monoclinic TiGeSi (space group C2/c) by DFT (PBE) → heat of formation -0.47 eV/atom
orthorhombic nickel diantimonide (NiSb$_{2}$) (space group Pnnm) by DFT (PBE) → heat of formation -0.20 eV/atom [measured: formation enthalpy = -74.1 kJ/mol (ε)]
monoclinic GePbSi$_{2}$C$_{3}$Sn (space group Pm) by r2SCAN+rVV10 (remark: doubtful: it includes the strain energy of another functional's geometry) → heat of formation 0.57 eV/atom
In2SSe2 (space group Cm) by DFT-LDA (remark: doubtful: it includes the strain energy of another functional's geometry) → heat of formation -0.52 eV/atom
tetragonal perovskite SRO (space group I4/mcm) by DFT (PBE) (remark: doubtful: it includes the strain energy of another functional's geometry) → heat of formation -1.77 eV/atom
cubic HgCdCs$_{2}$F$_{6}$ (space group Fm-3m) by DFT (PBE) → heat of formation -2.22 eV/atom
cubic In$_{4}$Sb$_{3}$As (space group P-43m) by revPBE → heat of formation -0.16 eV/atom
Ba3Sr (space group Fm-3m) by PBE+D3(BJ) (remark: doubtful: it includes the strain energy of another functional's geometry) → heat of formation 0.00 eV/atom